Simulation summary

| Crystal | Space group | System | Method | Remark | Result |
|---|---|---|---|---|---|
| Cs2Li4Br5Cl | I-42m, #121 | - | LDA | - | calculated band gap 4.84 eV |
| RaMgPH | P3m1, #156 | +0.5% isotropic strain within the (0001) plane | r²SCAN | - | static dielectric constant 14.3 |
| NdNiSi3 | I4mm, #107 | - | GGA-PBEsol | - | formation energy -0.76 eV/atom |
| purple plague (AuAl2) | Fm-3m, #225 | -1% isotropic strain within the (111) plane | r²SCAN | without LO-TO splitting | highest zone-center phonon frequency 270 cm-1 |
| NbCu2 | Immm | on the lattice of NbNi2 | r²SCAN | - | lowest optical phonon at the zone centre (negative if imaginary) 167.3 cm⁻¹ |
| Al3B2NAs4 | R3m, #160 | - | vdW-DF-cx | - | density of states within about 0.2 eV of the Fermi level 0.064 states/eV per atom |
| NbMo2Ir | Ama2, #40 | - | GGA-PBEsol | without LO-TO splitting | highest zone-center phonon frequency 311 cm-1 |
| In3GaAl2Sb6 | P-4m2 | - | r²SCAN | - | calculated smallest direct gap 0.585 eV |